| Compound | Space group | Case | Functional | Remark | Result | measured |
|---|---|---|---|---|---|---|
| LuVFe5Al6 | Imm2 | - | PBE | - | lattice constant a 4.946 Å; lattice constant b 8.630 Å; lattice constant c 8.571 Å | - |
| Zr10Al6O | P-31m | -1.2% equibiaxial strain in (11-20) | PBE | - | volume 19.1 Å³ per atom | - |
| Ca2MgZn3O6 | R3 | -2% equibiaxial strain in (0001) | SevenNet-0 (machine-learned potential) | - | volume 13.8 Å³ per atom | - |
| Cu3AgBr4 | P-43m | +2% equibiaxial strain in (001) | LDA | - | calculated band gap 0.20 eV | - |
| AuZnP3 | C2/m | +1.5% uniaxial strain along [100] | PBE | - | density of states within about 0.2 eV of the Fermi level 0.221 states/eV per atom | - |
| indium(I) iodide | Pm-3m | - | PET-MAD-S 1.6 (machine-learned potential) | - | longitudinal speed of sound in a polycrystal 2.359 km/s; transverse speed of sound in a polycrystal 1.230 km/s; elastic Debye temperature 122.2 K | - |
| TiMoGe2 | P-6m2 | +1.6% equibiaxial strain in (0001) | optB88-vdW | - | volume 16.7 Å³ per atom | - |
| barium copper sulfur fluoride | P4/nmm | lattice parameters set to BaCuSeF values | PBEsol | - | calculated band gap 1.46 eV | BaCuSF (P4/nmm): band gap = 3.2 eV (298 K, bulk sample, undoped) |
| WSnS4 | P-6m2 | - | r²SCAN+rVV10 | doubtful: it includes the strain energy of another functional's geometry | formation energy -0.51 eV per atom | - |
| LuAlTa2O8 | P2 | - | SevenNet-l3i5 (machine-learned potential) | - | lowest optical phonon at the zone centre (negative if imaginary) 94.26 cm⁻¹ | - |
| boron nitride | P-6m2 | +1.5% equibiaxial strain in (0001) | GFN1-xTB (tight binding) | doubtful | hole mass (harmonic mean over directions) 1.918 m_e | - |
| NbTi3Si3Ge | Pm | +2% uniaxial strain along [100], other dimensions held | PBEsol | - | density of states within about 0.2 eV of the Fermi level 0.603 states/eV per atom; energy relative to the unstrained cell 3.116 meV/atom; uniaxial stress, positive in tension 3.231 GPa | - |
| KScSiO4 | P6_3 | lattice parameters set to KAlSiO4 values | HSE06 | - | calculated band gap 6.08 eV | - |
| CaMnSnO4 | Imma | +1% uniaxial strain along [100] | PBE | - | lattice constant a 6.523 Å; lattice constant b 6.505 Å; lattice constant c 9.323 Å; density 4.663 g/cm³; mean distance to the nearest neighbour 2.138 Å; shortest distance from Mn to its first shell of neighbours 2.195 Å | - |
| ordered Ge0.2Si0.8C | Cm | pressure: 12 GPa | PBE+D3(BJ) | doubtful | electron effective mass 0.30 electron masses | - |
| AlNbRu6 | P4/mmm | +1.2% equibiaxial strain in (001) | PBEsol | - | density of states within about 0.2 eV of the Fermi level 1.312 states/eV per atom; energy relative to the unstrained cell 3.684 meV/atom; mean in-plane stress, positive in tension 3.408 GPa | - |
| TaNO | C2/m | -0.5% uniaxial strain along [010] | rev-vdW-DF2 | - | electron effective mass 1.09 electron masses | - |
| ZnSiN2 | P3m1 | - | PET-OMAD-S (machine-learned potential) | - | volume 10.5 Å³ per atom | - |
| ordered Hf0.5Zr0.5Se2 | I-4m2 | uniaxial strain ε = -1.5% along [001] | PBEsol | - | lattice constant a 5.276 Å; lattice constant c 10.76 Å; density 6.493 g/cm³; mean distance to the nearest neighbour 2.629 Å; shortest distance from Zr to its first shell of neighbours 2.639 Å; longest distance from Zr to its first shell of neighbours 2.651 Å | - |
| TiVO4 | Cm | - | PBE | - | shortest distance from V to another atom 1.711 Å | - |
| NaGdVO4 | Pbcm | - | PBE+U | - | volume 12.8 Å³ per atom | - |
| ordered Sc0.5In0.5N | C2/m | - | PBE | doubtful | hole mass (harmonic mean over directions) 0.623 m_e | - |
| Cd2ZnTe3 | Imm2 | uniaxial strain ε = -0.75% along [001] | PBE0 | - | calculated smallest direct gap 2.367 eV | - |
| ordered Sn0.1Si0.4Ge0.5 | Cm | +2.4% equibiaxial strain in (010) | PET-OMat-S (machine-learned potential) | - | energy relative to the unstrained cell 11.86 meV/atom; mean in-plane stress, positive in tension 3.266 GPa | - |